Calculations on CsKMnF2Cl4 (I-4m2) with r²SCAN yield a volume of 25.8 Å³/atom.

With GGA-PBEsol, we obtain for rhombohedral BaGaPdZn (R3m) a volume of 23.8 Å³/atom.

With GGA-PBEsol, we obtain for trigonal GeSi$_2$ (P$\bar{3}$m1) a volume of 20.8 Å³/atom.

With r²SCAN, we obtain for V8CrW3 (C2/m) a volume of 13.8 Å³/atom.